Calculated properties

1. amorphous InGaZnO4 quenched at 3 K/ps, O atom (bonded to 1 In, 1 Ga and 2 Zn; 2.57 Å from the defect) at interstitial H (charge -1; as H on metal; nearest metals Zn at 1.8 Å, Zn at 2.0 Å, Ga at 2.0 Å, Ga at 2.8 Å and Zn at 3.1 Å): r2SCAN meta-GGA (remark: such values missed their lab check; a learned potential made the glass; usually not the lowest form at this charge) quadrupole coupling C_Q of ¹⁷O -1.68 MHz, field-gradient asymmetry η 0.79
2. amorphous In-Ga-Zn oxide (In:Ga:Zn = 2:2:1), O atom (bonded to 1 In and 2 Ga; 2.54 Å from the defect) at interstitial H (charge -1; as H on metal; nearest metals Ga at 1.6 Å, In at 1.9 Å, Ga at 2.7 Å, Zn at 3.1 Å and Ga at 3.2 Å): HSE06 on r²SCAN geometries (remark: such values missed their lab check; a learned potential made the glass; usually not the lowest form at this charge) quadrupole coupling C_Q of ¹⁷O 5.24 MHz
3. amorphous In-Ga oxide (In:Ga = 1:2), O atom (bonded to 1 In and 2 Ga; 2.44 Å from the defect) at an O vacancy holding one H (charge -1; as H on metal; the missing O was bonded to 1 In and 3 Ga; nearest metals In at 2.0 Å, Ga at 2.1 Å, Ga at 2.2 Å, Ga at 2.4 Å and Ga at 3.2 Å): r2SCAN meta-GGA (remark: such values missed their lab check; a learned potential made the glass; metals trap two of the electrons, and in HSE06 such forms are almost never as stable as charge +1) quadrupole coupling C_Q of ¹⁷O 5.41 MHz, field-gradient asymmetry η 0.77
4. amorphous In-Ga-Zn oxide (In:Ga:Zn = 2:1:1), O atom (bonded to 1 In, 1 Ga and 2 Zn; 3.32 Å from the defect) at an O vacancy (charge 0; the missing O was bonded to 3 In and 1 Zn; nearest metals Zn at 1.7 Å, In at 2.1 Å, In at 2.1 Å, In at 2.6 Å and In at 3.5 Å): r2SCAN meta-GGA (remark: such values missed their lab check; a learned potential made the glass; the sign means little, as η is near 1) quadrupole coupling C_Q of ¹⁷O 2.40 MHz, field-gradient asymmetry η 0.91
5. amorphous Ga-Zn oxide (Ga:Zn = 1:1), O atom (bonded to 1 Ga and 3 Zn; 3.15 Å from the defect) at an O vacancy (charge +2; the missing O was bonded to 1 Ga and 3 Zn; nearest metals Zn at 2.0 Å, Zn at 2.3 Å, Zn at 2.5 Å, Ga at 3.2 Å and Ga at 3.2 Å): HSE06 on r²SCAN geometries (remark: such values missed their lab check; a learned potential made the glass; includes a lasting rearrangement of the glass) quadrupole coupling C_Q of ¹⁷O -2.44 MHz
6. amorphous InGaZnO_x (In/Ga/Zn molar ratio 5/1/6), O atom (bonded to 2 In and 1 Zn; to 2 In and 2 Zn without the defect; 1.61 Å from the defect) at interstitial H (charge +1; as a hydroxyl; nearest metals Zn at 2.4 Å, Zn at 2.4 Å, In at 2.5 Å, Zn at 2.8 Å and In at 2.9 Å): LAK on r²SCAN geometries (remark: such values missed their lab check; a learned potential made the glass) quadrupole coupling C_Q of ¹⁷O 2.97 MHz
7. amorphous In-Ga-Zn oxide (In:Ga:Zn = 3:1:1), O atom (bonded to 1 In, 1 Ga and 2 Zn; 2.34 Å from the defect) at an O vacancy holding two H (charge 0; as two H on metals; the missing O was bonded to 3 In and 1 Ga; nearest metals Ga at 1.8 Å, In at 2.3 Å, In at 2.7 Å, In at 2.7 Å and In at 3.4 Å): r2SCAN meta-GGA (remark: such values missed their lab check; a learned potential made the glass) quadrupole coupling C_Q of ¹⁷O -2.02 MHz, field-gradient asymmetry η 0.56
8. amorphous oxide of Ga and Zn in the atomic ratio 2:1, O atom (bonded to 3 Ga; 3.16 Å from the defect) at an O vacancy holding two H (charge +2; as one H on metal and a hydroxyl; the missing O was bonded to 3 Ga; nearest metals Ga at 1.6 Å, Ga at 2.0 Å, Ga at 2.7 Å, Ga at 3.4 Å and Ga at 3.4 Å): HSE06 on r²SCAN geometries (remark: such values missed their lab check; a learned potential made the glass; includes a lasting rearrangement of the glass) quadrupole coupling C_Q of ¹⁷O 5.63 MHz
9. amorphous InGaZnO_x (In/Ga/Zn molar ratio 1/4/1), O atom (bonded to 1 In and 2 Ga; 2.72 Å from the defect) at an O vacancy (charge 0; the missing O was bonded to 1 In and 2 Ga; nearest metals In at 1.1 Å, Ga at 1.5 Å, Ga at 3.2 Å, Ga at 3.3 Å and Ga at 3.4 Å): LAK on r²SCAN geometries (remark: such values missed their lab check; a learned potential made the glass; includes a lasting rearrangement of the glass) quadrupole coupling C_Q of ¹⁷O 5.47 MHz
10. amorphous InGaZnO_x (In/Ga/Zn molar ratio 3/1/2), O atom (bonded to 3 In; to 3 In and 1 Zn without the defect; 2.66 Å from the defect) at an O vacancy holding one H (charge +1; as H on metal; the missing O was bonded to 2 In and 2 Zn; nearest metals Zn at 1.9 Å, In at 2.1 Å, In at 2.9 Å, Zn at 3.1 Å and Ga at 3.1 Å): r2SCAN meta-GGA (remark: such values missed their lab check; a learned potential made the glass; the sign means little, as η is near 1) quadrupole coupling C_Q of ¹⁷O -3.64 MHz, field-gradient asymmetry η 0.94
11. amorphous In-Ga-Zn oxide (In:Ga:Zn = 1:2:1), O atom (bonded to 1 In and 3 Ga at 1.87 to 2.60 Å), defect-free, quenched sample 2: LAK on r²SCAN geometries (remark: such values missed their lab check; a learned potential made the glass) quadrupole coupling C_Q of ¹⁷O 4.91 MHz
12. amorphous In-Ga-Zn oxide (In:Ga:Zn = 10:1:1), O atom (bonded to 4 In; 2.72 Å from the defect) at an O vacancy (charge 0; the missing O was bonded to 4 In; nearest metals In at 1.9 Å, In at 2.1 Å, In at 2.3 Å, In at 2.3 Å and In at 3.4 Å): r2SCAN meta-GGA (remark: such values missed their lab check; a learned potential made the glass) quadrupole coupling C_Q of ¹⁷O -2.20 MHz, field-gradient asymmetry η 0.48
13. amorphous InGaZnO_x (In/Ga/Zn molar ratio 4/2/3), O atom (bonded to 2 Ga and 1 Zn; to 2 Ga and 2 Zn without the defect; 1.96 Å from the defect) at interstitial H (charge +1; as a hydroxyl; nearest metals Ga at 2.4 Å, Zn at 2.5 Å, In at 2.5 Å, Zn at 2.7 Å and In at 2.7 Å): HSE06 on r²SCAN geometries (remark: such values missed their lab check; a learned potential made the glass) quadrupole coupling C_Q of ¹⁷O 3.94 MHz
14. amorphous Ga2O3, O atom (bonded to 4 Ga; 2.41 Å from the defect) at interstitial H (charge +1; as a hydroxyl; nearest metals Ga at 2.3 Å, Ga at 2.4 Å, Ga at 2.5 Å, Ga at 2.7 Å and Ga at 3.1 Å): LAK on r²SCAN geometries (remark: such values missed their lab check; a learned potential made the glass; the sign means little, as η is near 1) quadrupole coupling C_Q of ¹⁷O -1.88 MHz
15. amorphous InGaZnO_x (In/Ga/Zn molar ratio 1/1/2), O atom (bonded to 2 In and 2 Zn at 1.95 to 2.21 Å), defect-free quenched configuration #6: r2SCAN meta-GGA (remark: such values missed their lab check; a learned potential made the glass) quadrupole coupling C_Q of ¹⁷O 2.33 MHz, field-gradient asymmetry η 0.28
16. amorphous InGaZnO_x (In/Ga/Zn molar ratio 4/1/1), O atom (bonded to 2 Ga and 1 Zn; 3.52 Å from the defect) at interstitial H (charge +1; as a hydroxyl; nearest metals In at 2.7 Å, In at 2.8 Å, In at 2.9 Å, In at 3.0 Å and In at 3.1 Å): r2SCAN meta-GGA (remark: such values missed their lab check; a learned potential made the glass; includes a lasting rearrangement of the glass) quadrupole coupling C_Q of ¹⁷O 5.37 MHz, field-gradient asymmetry η 0.28